Simulation summary

* MoSSe (Pnnm), sheet, 2 layers: r2SCAN+rVV10 ionization energy 5.52 eV
* digallium pentatelluride (Ga₂Te₅), sheet: N12 ionization energy 4.65 eV
* (100)-oriented orthorhombic ClCsO₂ surface (Cmcm, #63), film thickness 16.2 Å: GGA-PBEsol ionization energy 4.72 eV
* (100)-oriented monoclinic BaSn₂Te₃ surface (C2/c, #15), film thickness 14.0 Å: DFT-LDA ionization energy 5.55 eV
* (100)-oriented monoclinic BrCsHgI₂ surface (P2₁/m, #11), film thickness 7.8 Å: TASK ionization energy 6.21 eV
* (100)-oriented tetragonal Cd₄Te₅Zn surface (I4̄, #82), film thickness 10.1 Å: r2SCAN+D4 ionization energy 5.32 eV
* tetragonal titanium orthosilicate (TiSiO₄) (P4̄2₁m, #113), (100) face, film thickness 10.9 Å: optB86b-vdW+U ionization energy 7.80 eV
* (110)-oriented tetragonal CdSe₄Sn₃ surface (P4/mmm, #123), film thickness 8.8 Å: r²SCAN ionization energy 4.03 eV
* (101̄0)-oriented trigonal CrLiSe₂ surface (P3̄m1, #164), film thickness 9.5 Å: MS0 ionization energy 5.77 eV
* (100)-oriented orthorhombic KNa₂P surface (Pmmn, #59), film thickness 9.8 Å: PBEsol+D3(BJ) ionization energy 2.60 eV
* triclinic F₂O₃Te₂ (P1̄, #2), sheet, thickness 1 layer: r2SCAN+rVV10 ionization energy 7.56 eV
* Al3BN2P2 (P3m1), (11-20) surface, 4.9 Å film: GGA-PBEsol ionization energy 5.33 eV
* (112̄0)-oriented trigonal F₆Mg₂Sr surface (P3̄1m, #162), film thickness 5.2 Å: HSE ionization energy 9.99 eV
* monoclinic HfPt₂S₂Se₄ (C2/m, #12), sheet, N = 2 layers: HISS+SOC ionization energy 6.17 eV
* (010)-oriented orthorhombic InN₃ScY surface (Pmmn, #59), film thickness 7.1 Å: r²SCAN ionization energy 3.90 eV
* monoclinic Mo₄Se₁₀W (Cm, #8), sheet, thickness 1 layer: DFT-LDA ionization energy 5.66 eV
* GaAlAsSb (R3m), (11-20) surface, 10.4 Å film: HSE03 ionization energy 5.15 eV
* (112̄0)-oriented rhombohedral IrKS₂ surface (R3̄m, #166), film thickness 7.4 Å: r2SCAN+D3(BJ) ionization energy 3.74 eV
* (100)-oriented orthorhombic Al₂Ga₃P₅ surface (Imm2, #44), film thickness 7.7 Å: mBEEF ionization energy 6.03 eV
* (010)-oriented monoclinic Al₂GaSb₃ surface (Cc, #9), film thickness 6.5 Å: HISS+SOC ionization energy 5.40 eV
* α-cristobalite GeO2 (P41212), (100) surface, 5.0 Å film: r2SCAN+rVV10 ionization energy 8.77 eV
* (112̄0)-oriented trigonal Al₂GaN₂P surface (P3m1, #156), film thickness 6.7 Å: GGA-PBEsol ionization energy 5.07 eV
* (001)-oriented B1 potassium bromide surface, film thickness 13.1 Å: HSE ionization energy 6.81 eV; vs lab value: KBr (Fm-3m): ionisation energy 8.37 eV (photoelectric threshold)
* BaAl2S4, (100) film, about 8 Å thick (on the ordered crystal's own axes): GGA-PBEsol ionization energy 6.29 eV
* (100)-oriented tetragonal Cs₃O₄Ta surface (I4̄2m, #121), film thickness 9.2 Å: r²SCAN ionization energy 4.58 eV
* monoclinic ClSbSe (P2₁/m, #11), sheet, N = 3 layers: PBEsol+D3(BJ) ionization energy 5.96 eV
* CaGeSeO6 (P312), (11-20) surface, 7.3 Å film: r²SCAN ionization energy 7.41 eV
* MnGa2O4 (C2/m), (110) surface, 5.7 Å film: N12 (remark: not the ground state) ionization energy 4.29 eV
* (112̄0)-oriented rhombohedral Ge₃Se₃SnTe surface (R3m, #160), film thickness 6.1 Å: HISS+SOC ionization energy 5.37 eV
* Se₄SnZr, sheet: HISS (remark: doubtful) ionization energy 6.17 eV
* Cu2AlBS4 (I-4), (100) surface, 5.1 Å film: r2SCAN+rVV10 (remark: doubtful: the cells may differ in a second way, such as a distortion that only some of them made, so their differences needn't come from the stated change) ionization energy 5.46 eV
* (100)-oriented tetragonal CdKNaS₄Sn surface (I4̄, #82), film thickness 13.9 Å: r2SCAN+rVV10 ionization energy 6.31 eV